| Crystal | System | Functional | Remark | Result |
|---|---|---|---|---|
| In₂O₃ in the amorphous state | O atom (bonded to 3 In; 3.30 Å from the defect) at an O vacancy (charge +2; the missing O was bonded to 4 In; nearest metals In at 2.2 Å, In at 2.5 Å, In at 2.9 Å, In at 3.0 Å and In at 3.6 Å) | r²SCAN | not checked against measurements; a learned potential made the glass; without the cell's charged background, about 0.2 eV higher per unit of positive charge; with the core hole its sign may differ | O 1s binding energy shift without final-state effects, relative to the O average in the defect-free film -0.40 eV; O 1s binding energy shift in the initial-state approximation, relative to the same atom without the defect 0.09 eV |
| amorphous mixed oxide of indium, gallium and zinc in the atomic proportions 4:1:1 | O atom (neighbours Ga at 1.88 Å (which has 4 O), In at 2.22 Å (6 O), Zn at 2.28 Å (5 O), In at 2.35 Å (6 O)), defect-free, quenched sample 3 | r²SCAN | not checked against measurements; a learned potential made the glass | O 1s binding energy shift without final-state effects, relative to the O average in the defect-free film 0.09 eV |
| amorphous Ga-Zn mixed oxide with a molar Ga-to-Zn ratio of 1:5 | O atom (bonded to 4 Zn; 2.89 Å from the defect) at interstitial H (charge -1; as H on metal; nearest metals Zn at 1.6 Å, Zn at 2.7 Å, Zn at 2.8 Å, Zn at 3.0 Å and Zn at 3.2 Å) | r²SCAN | not checked against measurements; a learned potential made the glass; usually not the lowest form at this charge; includes a lasting rearrangement of the glass; without the cell's charged background, about 0.2 eV higher per unit of positive charge; with the core hole its sign may differ | O 1s binding energy shift without final-state effects, relative to the O average in the defect-free film 0.02 eV; O 1s binding energy shift in the initial-state approximation, relative to the same atom without the defect 0.00 eV |
| InGaZnO₄ in the amorphous state | O atom (bonded to 1 In, 2 Ga and 1 Zn; 3.91 Å from the defect) at interstitial H (charge -1; as H on metal; nearest metals Ga at 1.9 Å, In at 1.9 Å, Ga at 3.2 Å, Ga at 3.2 Å and Ga at 3.4 Å) | r²SCAN | not checked against measurements; a learned potential made the glass; usually not the lowest form at this charge; includes a lasting rearrangement of the glass; without the cell's charged background, about 0.2 eV higher per unit of positive charge; with the core hole its sign may differ | O 1s binding energy shift without final-state effects, relative to the O average in the defect-free film 0.99 eV; O 1s binding energy shift in the initial-state approximation, relative to the same atom without the defect 0.00 eV |
| amorphous In-Ga-Zn oxide (In:Ga:Zn = 2:1:2) | O atom (bonded to 1 In, 2 Ga and 1 Zn; 3.40 Å from the defect) at an O vacancy holding two H (charge 0; as two H on metals; the missing O was bonded to 2 In, 1 Ga and 1 Zn; nearest metals Zn at 1.9 Å, In at 2.2 Å, Ga at 2.3 Å, In at 2.6 Å and Zn at 3.1 Å) | r²SCAN | not checked against measurements; a learned potential made the glass; includes a lasting rearrangement of the glass; with the core hole its sign may differ | O 1s binding energy shift without final-state effects, relative to the O average in the defect-free film 0.27 eV; O 1s binding energy shift in the initial-state approximation, relative to the same atom without the defect 0.08 eV |
| amorphous In-Ga oxide (In:Ga = 1:1) | O atom (bonded to 1 In and 2 Ga; 3.28 Å from the defect) at an O vacancy (charge 0; the missing O was bonded to 2 In and 1 Ga; nearest metals In at 1.8 Å, In at 2.3 Å, Ga at 3.0 Å, Ga at 3.1 Å and Ga at 3.3 Å) | r²SCAN | not checked against measurements; a learned potential made the glass; with the core hole its sign may differ | O 1s binding energy shift without final-state effects, relative to the O average in the defect-free film 0.06 eV; O 1s binding energy shift in the initial-state approximation, relative to the same atom without the defect 0.00 eV |
| amorphous In-Zn mixed oxide with a molar In-to-Zn ratio of 1:1 | O atom (of a hydroxyl; neighbours Zn at 2.02 Å (which has 4 O), In at 2.19 Å (6 O); H at 0.993 Å; 0.99 Å from the defect) at interstitial H (charge -1; as a hydroxyl; nearest metals Zn at 2.5 Å, Zn at 2.5 Å, Zn at 2.6 Å, In at 2.6 Å and In at 2.6 Å) | r²SCAN | not checked against measurements; a learned potential made the glass; metals trap two of the electrons, and in HSE06 such forms are almost never as stable as charge +1; without the cell's charged background, about 0.2 eV higher per unit of positive charge; with the core hole its sign may differ | O 1s binding energy shift without final-state effects, relative to the O average in the defect-free film -0.11 eV; O 1s binding energy shift in the initial-state approximation, relative to the same atom without the defect -0.21 eV |
| amorphous mixed oxide of indium, gallium and zinc in the atomic proportions 1:1:2 | O atom (bonded to 2 In and 2 Zn; 3.94 Å from the defect) at an O vacancy holding one H (charge -1; as H on metal; the missing O was bonded to 2 Ga and 1 Zn; nearest metals Ga at 1.6 Å, Zn at 2.0 Å, In at 3.0 Å, Zn at 3.2 Å and Zn at 3.4 Å) | r²SCAN | not checked against measurements; a learned potential made the glass; it may ionize in a larger cell; metals trap two of the electrons, and in HSE06 such forms are almost never as stable as charge +1; includes a lasting rearrangement of the glass; without the cell's charged background, about 0.2 eV higher per unit of positive charge; with the core hole its sign may differ | O 1s binding energy shift without final-state effects, relative to the O average in the defect-free film -0.20 eV; O 1s binding energy shift in the initial-state approximation, relative to the same atom without the defect 0.02 eV |
| amorphous mixed oxide of indium, gallium and zinc in the atomic proportions 3:1:2 | O atom (bonded to 2 In and 2 Zn; 3.73 Å from the defect) at interstitial H (charge -1; as a hydroxyl; nearest metals Zn at 2.3 Å, Zn at 2.5 Å, In at 2.8 Å, In at 2.8 Å and Zn at 2.9 Å) | r²SCAN | not checked against measurements; a learned potential made the glass; it may ionize in a larger cell; metals trap two of the electrons, and in HSE06 such forms are almost never as stable as charge +1; without the cell's charged background, about 0.2 eV higher per unit of positive charge; with the core hole its sign may differ | O 1s binding energy shift without final-state effects, relative to the O average in the defect-free film -0.08 eV; O 1s binding energy shift in the initial-state approximation, relative to the same atom without the defect 0.14 eV |
| amorphous Ga-Zn mixed oxide with a molar Ga-to-Zn ratio of 5:1 | O atom (neighbours Ga at 1.82 Å (which has 4 O), Ga at 1.91 Å (4 O), Ga at 2.06 Å (6 O); 2.67 Å from the defect) at an O vacancy (charge 0; the missing O was bonded to 3 Ga; nearest metals Ga at 1.6 Å, Ga at 1.6 Å, Ga at 2.3 Å, Ga at 3.3 Å and Ga at 3.7 Å) | r²SCAN | not checked against measurements; a learned potential made the glass; with the core hole its sign may differ | O 1s binding energy shift without final-state effects, relative to the O average in the defect-free film 0.07 eV; O 1s binding energy shift in the initial-state approximation, relative to the same atom without the defect 0.40 eV |
| amorphous In-Ga oxide (In:Ga = 3:1) | O atom (bonded to 2 In and 1 Ga; to 3 In and 1 Ga without the defect; 2.82 Å from the defect) at an O vacancy (charge +2; the missing O was bonded to 2 In and 2 Ga; nearest metals In at 2.2 Å, Ga at 2.4 Å, In at 2.5 Å, Ga at 2.6 Å and Ga at 3.4 Å) | r²SCAN | not checked against measurements; a learned potential made the glass; includes a lasting rearrangement of the glass; without the cell's charged background, about 0.2 eV higher per unit of positive charge; with the core hole its sign may differ | O 1s binding energy shift without final-state effects, relative to the O average in the defect-free film -0.57 eV; O 1s binding energy shift in the initial-state approximation, relative to the same atom without the defect -0.23 eV |
| amorphous mixed oxide of indium, gallium and zinc in the atomic proportions 3:2:1 | O atom (bonded to 2 In and 1 Ga; 3.15 Å from the defect) at interstitial H (charge -1; as H on metal; nearest metals Zn at 1.8 Å, In at 1.9 Å, Ga at 2.9 Å, Zn at 3.1 Å and In at 3.1 Å) | r²SCAN | not checked against measurements; a learned potential made the glass; usually not the lowest form at this charge; without the cell's charged background, about 0.2 eV higher per unit of positive charge; with the core hole its sign may differ | O 1s binding energy shift without final-state effects, relative to the O average in the defect-free film 0.16 eV; O 1s binding energy shift in the initial-state approximation, relative to the same atom without the defect 0.03 eV |
| amorphous Ga2O3 | O atom (bonded to 4 Ga; 3.42 Å from the defect) at interstitial H (charge -1; as a hydroxyl; nearest metals Ga at 2.4 Å, Ga at 2.7 Å, Ga at 2.8 Å, Ga at 2.9 Å and Ga at 3.1 Å) | r²SCAN | not checked against measurements; a learned potential made the glass; metals trap two of the electrons, and in HSE06 such forms are almost never as stable as charge +1; without the cell's charged background, about 0.2 eV higher per unit of positive charge; with the core hole its sign may differ | O 1s binding energy shift without final-state effects, relative to the O average in the defect-free film 0.36 eV; O 1s binding energy shift in the initial-state approximation, relative to the same atom without the defect 0.17 eV |
| amorphous In-Ga-Zn oxide (In:Ga:Zn = 3:1:1) | O atom (bonded to 2 In, 1 Ga and 1 Zn; 3.67 Å from the defect) at interstitial H (charge -1; as a hydroxyl; nearest metals In at 2.5 Å, Zn at 2.7 Å, In at 2.7 Å, In at 2.8 Å and Zn at 3.1 Å) | r²SCAN | not checked against measurements; a learned potential made the glass; it may ionize in a larger cell; metals trap two of the electrons, and in HSE06 such forms are almost never as stable as charge +1; without the cell's charged background, about 0.2 eV higher per unit of positive charge; with the core hole its sign may differ | O 1s binding energy shift without final-state effects, relative to the O average in the defect-free film 0.10 eV; O 1s binding energy shift in the initial-state approximation, relative to the same atom without the defect -0.14 eV |
| amorphous In-Zn mixed oxide with a molar In-to-Zn ratio of 1:5 | O atom (bonded to 4 Zn; 2.82 Å from the defect) at an O vacancy holding one H (charge +1; as H on metal; the missing O was bonded to 1 In and 3 Zn; nearest metals Zn at 1.9 Å, Zn at 2.0 Å, In at 2.4 Å, Zn at 2.8 Å and Zn at 3.1 Å) | r²SCAN | not checked against measurements; a learned potential made the glass; without the cell's charged background, about 0.2 eV higher per unit of positive charge; with the core hole its sign may differ | O 1s binding energy shift without final-state effects, relative to the O average in the defect-free film 0.55 eV; O 1s binding energy shift in the initial-state approximation, relative to the same atom without the defect 0.17 eV |
| amorphous mixed oxide of indium, gallium and zinc in the atomic proportions 2:1:1 | O atom (bonded to 3 In and 1 Ga; 2.83 Å from the defect) at an O vacancy holding one H (charge -1; as H on metal; the missing O was bonded to 4 In; nearest metals In at 1.9 Å, In at 2.4 Å, In at 2.7 Å, In at 2.9 Å and In at 3.5 Å) | r²SCAN | not checked against measurements; a learned potential made the glass; it may ionize in a larger cell; metals trap two of the electrons, and in HSE06 such forms are almost never as stable as charge +1; without the cell's charged background, about 0.2 eV higher per unit of positive charge; with the core hole its sign may differ | O 1s binding energy shift without final-state effects, relative to the O average in the defect-free film 0.39 eV; O 1s binding energy shift in the initial-state approximation, relative to the same atom without the defect 0.16 eV |
| amorphous mixed oxide of indium, gallium and zinc in the atomic proportions 1:3:6 | O atom (bonded to 1 Ga and 2 Zn; 2.77 Å from the defect) at interstitial H (charge -1; as H on metal; nearest metals Zn at 1.6 Å, Zn at 1.7 Å, Ga at 2.3 Å, Zn at 2.9 Å and Zn at 3.0 Å) | r²SCAN | not checked against measurements; a learned potential made the glass; usually not the lowest form at this charge; without the cell's charged background, about 0.2 eV higher per unit of positive charge; with the core hole its sign may differ | O 1s binding energy shift without final-state effects, relative to the O average in the defect-free film -0.31 eV; O 1s binding energy shift in the initial-state approximation, relative to the same atom without the defect 0.00 eV |
| amorphous In-Ga-Zn oxide (In:Ga:Zn = 1:3:2) | O atom (bonded to 2 Ga and 1 Zn; 2.80 Å from the defect) at an O vacancy holding one H (charge +1; as H on metal; the missing O was bonded to 1 In and 3 Ga; nearest metals Ga at 1.6 Å, Ga at 2.3 Å, In at 2.4 Å, Ga at 2.5 Å and Ga at 3.1 Å) | r²SCAN | not checked against measurements; a learned potential made the glass; without the cell's charged background, about 0.2 eV higher per unit of positive charge; with the core hole its sign may differ | O 1s binding energy shift without final-state effects, relative to the O average in the defect-free film 0.52 eV; O 1s binding energy shift in the initial-state approximation, relative to the same atom without the defect -0.11 eV |
| amorphous mixed oxide of indium, gallium and zinc in the atomic proportions 10:1:1 | O atom (bonded to 3 In and 1 Ga; 3.37 Å from the defect) at an O vacancy holding two H (charge +2; as one H on metal and a hydroxyl; the missing O was bonded to 4 In; nearest metals In at 2.1 Å, In at 2.2 Å, In at 2.3 Å, In at 2.3 Å and In at 3.4 Å) | r²SCAN | not checked against measurements; a learned potential made the glass; without the cell's charged background, about 0.2 eV higher per unit of positive charge; with the core hole its sign may differ | O 1s binding energy shift without final-state effects, relative to the O average in the defect-free film 0.73 eV; O 1s binding energy shift in the initial-state approximation, relative to the same atom without the defect 0.24 eV |
| amorphous In-Ga mixed oxide with a molar In-to-Ga ratio of 1:5 | O atom (bonded to 1 In and 2 Ga; 3.39 Å from the defect) at an O vacancy (charge +2; the missing O was bonded to 2 In and 2 Ga; nearest metals Ga at 2.0 Å, In at 2.4 Å, In at 3.0 Å, Ga at 3.1 Å and In at 3.3 Å) | r²SCAN | not checked against measurements; a learned potential made the glass; includes a lasting rearrangement of the glass; without the cell's charged background, about 0.2 eV higher per unit of positive charge; with the core hole its sign may differ | O 1s binding energy shift without final-state effects, relative to the O average in the defect-free film 0.09 eV; O 1s binding energy shift in the initial-state approximation, relative to the same atom without the defect 0.39 eV |
| amorphous In-Zn mixed oxide with a molar In-to-Zn ratio of 1:3 | O atom (bonded to 4 Zn; 3.68 Å from the defect) at interstitial H (charge -1; as H on metal; nearest metals Zn at 1.7 Å, Zn at 1.8 Å, In at 2.7 Å, Zn at 2.7 Å and Zn at 2.9 Å) | r²SCAN | not checked against measurements; a learned potential made the glass; usually not the lowest form at this charge; without the cell's charged background, about 0.2 eV higher per unit of positive charge; with the core hole its sign may differ | O 1s binding energy shift without final-state effects, relative to the O average in the defect-free film -0.18 eV; O 1s binding energy shift in the initial-state approximation, relative to the same atom without the defect -0.11 eV |
| amorphous mixed oxide of indium, gallium and zinc in the atomic proportions 2:3:1 | O atom (bonded to 1 In and 2 Ga; 3.36 Å from the defect) at interstitial H (charge -1; as a hydroxyl; nearest metals Ga at 2.5 Å, In at 2.5 Å, Ga at 2.6 Å, Ga at 3.0 Å and Ga at 3.0 Å) | r²SCAN | not checked against measurements; a learned potential made the glass; it may ionize in a larger cell; metals trap two of the electrons, and in HSE06 such forms are almost never as stable as charge +1; without the cell's charged background, about 0.2 eV higher per unit of positive charge; with the core hole its sign may differ | O 1s binding energy shift without final-state effects, relative to the O average in the defect-free film -0.15 eV; O 1s binding energy shift in the initial-state approximation, relative to the same atom without the defect -0.44 eV |
| amorphous In-Ga-Zn oxide (In:Ga:Zn = 1:2:1) | O atom (bonded to 1 In, 1 Ga and 2 Zn; 3.45 Å from the defect) at interstitial H (charge -1; as H on metal; nearest metals Ga at 1.7 Å, Zn at 1.7 Å, Ga at 2.5 Å, Zn at 2.7 Å and Ga at 3.0 Å) | r²SCAN | not checked against measurements; a learned potential made the glass; usually not the lowest form at this charge; includes a lasting rearrangement of the glass; without the cell's charged background, about 0.2 eV higher per unit of positive charge; with the core hole its sign may differ | O 1s binding energy shift without final-state effects, relative to the O average in the defect-free film 0.12 eV; O 1s binding energy shift in the initial-state approximation, relative to the same atom without the defect -0.01 eV |
| amorphous Ga-Zn mixed oxide with a molar Ga-to-Zn ratio of 1:2 | O atom (bonded to 4 Zn; 3.82 Å from the defect) at interstitial H (charge -1; as H on metal; nearest metals Zn at 1.7 Å, Zn at 1.7 Å, Zn at 2.8 Å, Ga at 2.8 Å and Zn at 3.1 Å) | r²SCAN | not checked against measurements; a learned potential made the glass; usually not the lowest form at this charge; without the cell's charged background, about 0.2 eV higher per unit of positive charge; with the core hole its sign may differ | O 1s binding energy shift without final-state effects, relative to the O average in the defect-free film -0.09 eV; O 1s binding energy shift in the initial-state approximation, relative to the same atom without the defect 0.08 eV |